Simulation summary

Calculations on Co substituting for Al at the coincidence interface of NiAl(110) with Ta-terminated WC-type TaN(0001) (one solute atom per 1.51 nm², matched at 13:20 surface cells, rotated by 16.1°, TaN strained by 1.5% and -0.6%) with r2SCAN (remark: not checked against measurements; an idealized interface, with no sites tried inside the TaN) yield a segregation energy from a substitutional site in bulk NiAl (negative if bound) (most stable site) of -0.82 eV. Calculations on Cu substituting for Ni at the coincidence interface of NiAl(110) with Ru(0001) (substituting on the most compressed Ni site, one solute atom per 0.93 nm², matched at 8:15 surface cells, rotated by 30°, Ru strained by -0.2% and -2.2%) with r2SCAN (remark: not checked against measurements; an idealized interface, with no sites tried inside the Ru) yield a segregation energy from a substitutional site in bulk NiAl (negative if bound) of 0.01 eV. Calculations on a W_Al substitutional defect at the Σ7 (321)[-111] symmetric tilt GB in NiAl (CsCl type) (one solute per 0.92 nm² of boundary area) with PBEsol (remark: not checked against measurements) yield a segregation energy from a substitutional site in bulk NiAl (negative if bound) (most stable site) of -0.39 eV. Calculations on Ti replacing Al at the coincidence-site interface joining the (110) face of NiAl to the N-terminated (000-1) face of wurtzite AlN (one solute per 0.93 nm² of interface, lattice-matched at 8:11 surface cells with a 12.4° twist, mismatch strain of 3.7% and -2.7% taken up by AlN) with r2SCAN (remark: not checked against measurements; an idealized interface, with no sites tried inside the AlN) yield a segregation energy from a substitutional site in bulk NiAl (negative if bound) (most stable site) of -0.84 eV. With PBEsol, we obtain for Mo in place of Ni at the NiAl(110)/Ta(110) (bcc) coincidence interface (A = 0.70 nm² per solute, coincidence lattice of 2:3 surface meshes, azimuthal rotation 0°, Ta strained by 0.1% and 0.1%) (remark: not checked against measurements; an idealized interface, with no sites tried inside the Ta) a segregation energy from a substitutional site in bulk NiAl (negative if bound) (most stable site) of -0.72 eV.